Computed values

Sr2PbMgNb2O9 [P-3m1] by HSEsol (remark: doubtful: it includes the strain energy of another functional's geometry) => energy of mixing ΔE_mix (reference states: Sr3MgNb2O9 and Pb3MgNb2O9, both in space group P-3m1) 1.257 meV/atom